First-principles data

MgO3Sn2, isolated sheet / r2SCAN / calculated min. direct gap: 2.685 eV
Sn2ZrTiO6 [Pmm2] / r2SCAN / calculated min. direct gap: 1.814 eV
Ca2HSb [P-6m2], 6 GPa / HSE06@PBE / calculated min. direct gap: 2.505 eV
matlockite-type BiIO / HSE06@PBE / calculated min. direct gap: 2.537 eV; vs experimental value: smallest direct gap = 1.94 eV (298 K, optical absorption)
ordered K0.5Na0.5H [P4/mmm], under +4.5% shear between [110] and [001] / HSE06@PBE / calculated min. direct gap: 3.718 eV
defect chalcopyrite Al2CdTe4, -2% [100] uniaxial strain / PBE / calculated min. direct gap: 1.605 eV
ordered Sn0.5Si0.5O2 [Pmn2_1] / PBEsol / calculated min. direct gap: 1.978 eV
InLa2O6Sc [Fm-3m] / B3LYP / calculated min. direct gap: 4.718 eV
BiLiO6Ti2 [R3] / HSE06 / calculated min. direct gap: 4.162 eV
GeO7SiY2 [Cm], uniaxial strain ∥ [001]: +2%, transverse dimensions constant / PBEsol / calculated min. direct gap: 4.385 eV
BGa7P8 [Pm] / LDA / calculated min. direct gap: 0.934 eV
Sb2SnZn [I-42d], 4 GPa / r2SCANh / calculated min. direct gap: 0.991 eV; vs experimental value: Sb2SnZn (chalcopyrite, I-42d) at ambient pressure: band gap = 0.4 eV